First-principles data

* PtAu<sub>2</sub>O<sub>5</sub> (Pbam, orthorhombic), spin-unpolarized: r2SCAN formation energy per atom -0.3 eV/atom
* Bi<sub>2</sub>O<sub>3</sub> (Cmc2<sub>1</sub>, orthorhombic): r2SCAN net magnetic moment μ 0.0 μ_B/atom
* NiBBi (P4/nmm, tetragonal): r2SCAN+rVV10 mean atomic volume 16 A^3/atom
* Ba2AuSb (Fm-3m), (111) surface: r2SCAN+rVV10 surface energy 0.6 J m-2
* Sc<sub>3</sub>MgSi (Cmce, orthorhombic): r2SCAN (remark: the magnetic order is undecided) net magnetic moment μ 0.3 μ_B/atom
* Pb<sub>3</sub>YBiSe<sub>3</sub> (Pm-3m, cubic): r2SCAN+rVV10 modulus of rigidity (G) 26 GPa, Young's modulus 68 GPa
* Pd<sub>2</sub>Au<sub>3</sub> (P4/mmm, tetragonal): r2SCAN formation energy per atom -0.1 eV/atom
* TiF<sub>4</sub> (P2<sub>1</sub>/c, monoclinic): r2SCAN+rVV10 computed direct gap E<sub>g</sub>^dir 5.03 eV